Simulation summary

Calculations on C at an interstitial site in cubic GaAs (charge state +1, C_2v symmetry) with RPBE at r2SCAN's lattice yield a length of the C–Ga bond at the defect center in a supercell of 64 lattice sites with single-k-point sampling of 1.898 angstrom.